Simulation summary

Compound, System, Method, Remark, Result
decomposition of surface-bound CH₃NH to surface-bound CH₂NH and hydrogen adatom on Ru(101̄5), -, harmonic transition-state theory on optB88-vdW//rev-vdW-DF2, the same calculation in rev-vdW-DF2 missed its lab check on barriers, "log10 of the forward rate constant in s⁻¹ at 200 °C 7.5; log10 of the forward rate constant in s⁻¹ at 300 °C 8.4; log10 of the forward rate constant in s⁻¹ at 400 °C 9.1; log10 of the reverse rate coefficient in s⁻¹ per surface site at 300 °C, for unit coverages of the reacting species 6.7"
dissociation of BOC(CF₃)(CHC(CF₃)(O))* into hfac* and B* on Rh(111), hfac: hexafluoroacetylacetonate, harmonic transition-state theory on RPBE//rev-vdW-DF2, -, "log10 of the forward rate constant in s⁻¹ at 200 °C -4.3; log10 of the forward rate constant in s⁻¹ at 300 °C -1.3; log10 of the forward rate constant in s⁻¹ at 400 °C 0.8; log10 of the reverse rate coefficient in s⁻¹ per surface site at 300 °C, for unit coverages of the reacting species 7.1"
the reaction MoCl5* → MoCl4* + Cl* on Mo(110) precovered with 5.3 NH per nm², 1.12 nm² cell, harmonic transition-state theory on rev-vdW-DF2, "this method missed its lab check on clean surfaces' barriers; the layer rearranges into a higher form than its reference, and a lower one may exist; an adsorbed state may be short-lived; it may split as it lands; may be too fast, as any rise to the separated fragments isn't counted; further bonds break past the saddle", log10 of the forward rate constant in s⁻¹ at 200 °C 11.6; log10 of the forward rate constant in s⁻¹ at 300 °C 11.8; log10 of the forward rate constant in s⁻¹ at 400 °C 11.9
c-[CH(O)CHCHCHCHCH]* + O* → c-[CCHCH(O)CHCHCH]* + OH* on Ir(211), -, harmonic transition-state theory on rev-vdW-DF2, this method missed its lab check on barriers, "log10 of the forward reaction rate per site in s⁻¹ at unit coverages and 200 °C -1.5; log10 of the forward reaction rate per site in s⁻¹ at unit coverages and 300 °C 1.0; log10 of the forward reaction rate per site in s⁻¹ at unit coverages and 400 °C 2.7; log10 of the reverse rate coefficient in s⁻¹ per surface site at 300 °C, for unit coverages of the reacting species 5.1"
reaction acac* → CH3C(O)CHC(CH2)O* + H* on Sc/Si-terminated ScSi(010) (axes c < a < b), acac: acetylacetonate, harmonic transition-state theory on RPBE//rev-vdW-DF2, the program warned about an electronic state, "log10 of the forward rate constant in s⁻¹ at 200 °C 6.8; log10 of the forward rate constant in s⁻¹ at 300 °C 7.8; log10 of the forward rate constant in s⁻¹ at 400 °C 8.6; log10 of the reverse rate coefficient in s⁻¹ per surface site at 300 °C, for unit coverages of the reacting species 2.0"